DFT results

crystal	case	theory	Ag-S distance to the leaving ligand in the reactant [Å]	total Wiberg-Mayer bond order to the leaving ligand	relaxed force constant of the bond that breaks [N/m]	Bader charge on the leaving ligand in the reactant [e]	electronic dissociation energy to unrelaxed fragments [kJ/mol]
gas-phase reaction Ag(hfac)(SMe2) → Ag(hfac) + Me2S	hfac: hexafluoroacetylacetonato	PBE0-D3(BJ)	2.383	0.40	95	0.23	138